HISS predicts that Ge on Hf's site near the interface of monoclinic HfO2(001) on amorphous SiO2 (d = 0.5 Å from interface 2 into the monoclinic HfO2 layer, site with 7 O nearest neighbours) (remark: one site in one model; a metastable level in HSE06; includes a wider rearrangement of the stack; the same calculation in HSE06 missed its lab check) has a transition level above valence band of monoclinic HfO2 (+1/0) of 1.10 eV.